When a C atom (bonded to H, 2 C and Ru; one of 6 alike) of intact adsorbed (benzene)(1,3-cyclohexadiene)ruthenium on Mo(110)-(2×1) with 0.5 ML of O in threefold hollow sites (adsorbate coverage of 0.89 per nm²) is calculated with r2SCAN ΔSCF on r2SCAN+rVV10 geometries (remark: not checked against measurements; partly dissociated, with a bond stretched by over 18%; at best metastable, as a reacted form is lower), the core-level C 1s binding-energy shift (relative to C bonded to H, 2 C and Ru in gaseous Ru(C6H6)(chd), a weighted mean over 10 such atoms, after adding the adsorbate-free surface's work function) is -0.37 eV, the initial-state part of the C 1s shift (relative to C bonded to H, 2 C and Ru in gaseous Ru(C6H6)(chd), a weighted mean over 10 such atoms, after adding the adsorbate-free surface's work function) is 1.55 eV and the final-state (screening) part of the C 1s shift (relative to C bonded to H, 2 C and Ru in gaseous Ru(C6H6)(chd), a weighted mean over 10 such atoms, after adding the adsorbate-free surface's work function) is -1.92 eV.
When a C atom (in a molecule with no bond to the surface; bonded to H, O and 2 C) of intact adsorbed iPrOH on alpha-quartz SiO2(0001) bearing 9.7 geminal silanol groups per square nanometer (adsorbate coverage of 0.70 per nm²) is calculated with PBEsol ΔSCF on r2SCAN+rVV10 geometries (remark: not checked against measurements), the ΔEB(C 1s) relative to C(H, O, 2 C) in gaseous iPrOH is -0.26 eV.
We ran HSE06 ΔSCF on r2SCAN+rVV10 geometries on a C atom (bonded to 3 H and C; one of 6 alike) of intact adsorbed Al(iBu)3 on hydroxyl-covered (0001) face of alpha-Al2O3 bearing 15.3 bridged OH groups per square nanometre (adsorbate coverage of 0.73 per nm²) (remark: not checked against measurements) and found that its core-level C 1s binding-energy shift (relative to C bonded to 3 H and C in gaseous Al(iBu)3, a mean over 6 such atoms) is -1.60 eV.
When interstitial Co in 4H-SiC (P63mc) (4H polytype, charge -1, atom: C with 4 Si at 1.81 to 1.95 Å and 1 Co at 2.02 Å, 2.0 Å from the defect) is calculated with r2SCAN ΔSCF (remark: such values missed their lab check), the C 1s binding energy shift with respect to the corresponding site in the pristine bulk is -0.36 eV, the C 1s BE shift referenced to the mean over C sites in the pristine host is -0.38 eV, the initial-state term of ΔEB(C 1s) (defective minus perfect crystal, same site) is -0.19 eV and the final-state term of the C 1s CLS (referenced to the equivalent site in the defect-free bulk) is -0.17 eV.
We ran PBEsol ΔSCF on r2SCAN+rVV10 geometries on a C atom (in C9H21O3Ti; bonded to 3 H and C; one of 6 alike) of the adsorbed product of the step N-H* + Ti(OiPr)4 → N-Ti(OiPr)3* + iPrOH on NH-terminated TiN(111) (1 ML of NH on the sites of the next N layer) (adsorbate coverage of 1.08 per nm²) (remark: not checked against measurements; an idealized termination; the product may have lower forms; the hole is probably overscreened in this small cell) and found that its core-level C 1s binding-energy shift (relative to C bonded to 3 H and C in gaseous Ti(OiPr)4, after adding the adsorbate-free surface's work function) is -1.47 eV.
We ran PBEsol ΔSCF on r2SCAN+rVV10 geometries on a C atom (bonded to 3 H and Ga; one of 2 alike) of intact adsorbed GaMe3 on bare monoclinic-phase HfO2 (001) substrate (adsorbate coverage of 0.95 per nm²) (remark: not checked against measurements; the surface is metastable, as it has a lower form) and found that its C 1s binding energy shift with respect to C bound to 3 H and one Ga in gaseous trimethylgallium is -0.54 eV.
We ran r2SCAN ΔSCF on HSE06 geometries on a C atom (bonded to 1 C at 1.51 Å and 3 Si at 1.94 to 1.98 Å; 1.6 Å from the defect's centre; 6.3 Å into the 4H-SiC from the interface at the Si face (0001) of 4H-SiC) at a Si vacancy (charge +2; 5.8 Å into the 4H-SiC from the interface at the Si face (0001) of 4H-SiC) in a stack of SiO2/4H-SiC stack with (0001) and (000-1) interfaces (remark: atoms' shifts narrowly missed their lab check; one small model of the interface; atoms move off their sites) and found that its C 1s CLS vs. the mean BE inside defect-free 4H-SiC is 1.78 eV.
When a C atom (in CH3; bonded to 3 H, and to Si of the surface; one of 2 alike) of reacted GaMe3 (split into CH3Ga (on N) and 2 × CH3 (on Si)) on clean β-Si3N4(10-10) surface (adsorbate coverage of 0.76 per nm²) is calculated with HSE06 ΔSCF on r2SCAN+rVV10 geometries (remark: not checked against measurements; other products may be lower), the C 1s binding energy shift with respect to C bound to 3 H and one Ga in gaseous trimethylgallium is 0.67 eV.
We ran PBEsol ΔSCF on r2SCAN+rVV10 geometries on a C atom (in C6H5CoO; bonded to O and Co, and to 2 Cu of the surface) of the adsorbed product of the step CoCp(CO)2 → Co(C5H5)(CO)* + CO* on bare Cu(100) (coverage 0.99 per nm²) (remark: not checked against measurements; the product may have lower forms) and found that its C 1s binding energy shift vs. C bound to O and Co in gaseous CpCo(CO)2 (adsorbate-free surface's work function added) is -2.43 eV.
When a C atom (in C6H15InN; bonded to 2 H, C and In) of the adsorbed product of the step O-H* + InMe2(dmp) → O-InMe(dmp)* + CH4 (dmp = 3-dimethylaminopropyl) on hydroxyl-terminated wurtzite ZnO(0001) with bridging OH at a surface density of 5.6 nm⁻² (adsorbate coverage of 0.92 per nm²) is calculated with HSE06 ΔSCF on r2SCAN+rVV10 geometries (remark: not checked against measurements; the slab has an unscreened polarization field; the product may have lower forms), the core-level C 1s binding-energy shift (relative to C bonded to 2 H, C and In in gaseous InMe2(dmp)) is -1.58 eV.
When a C atom (in C4H12N2Zr; bonded to 3 H and N; one of 4 alike) of the adsorbed product of the step O-H* + O-Zr(NMe2)3* → (O)2Zr(NMe2)2* + HNMe2 (earlier: Zr(NMe2)4 binds at O-H and loses NMe2 as HNMe2) on hydroxylated monoclinic ZrO2(-111), with 4.5 bridging OH per nm² (coverage 0.75 per nm²) is calculated with PBEsol ΔSCF on r2SCAN+rVV10 geometries (remark: not checked against measurements; the product may have lower forms), the C 1s core-level shift (CLS) vs. gas-phase Zr(NMe2)4 C bonded to 3 H and N, mean of 8 alike atoms is -0.78 eV.